## Sn2CGe [No. 8], aluminum at the tin position (next to 1 C), sublattice concentration 1/18
GGA-PBE results
electronic density of states near the Fermi level (within about 0.4 eV): 0.121 states/eV per atom

## CoSO [No. 156], neutral sulfur-on-cobalt antisite defect, 27-atom supercell
GGA-PBEsol results
remark: doubtful
electronic density of states near the Fermi level (within about 0.4 eV): 0.710 states/eV per atom

## LaAuAl3 [No. 107]
GGA-PBEsol results
electronic density of states near the Fermi level (within about 0.4 eV): 0.293 states/eV per atom

## Fe2CoNiB4 [No. 6]
GGA-PBE results
electronic density of states near the Fermi level (within about 0.4 eV): 0.556 states/eV per atom
spin polarization around the Fermi energy: -39.61 %
highest spin magnetic moment among all atomic sites: 0.736 μB